Simulation summary

Li4Ni2Si3O10 (C2/c) by r²SCAN+U => volume 10.6 Å^3/atom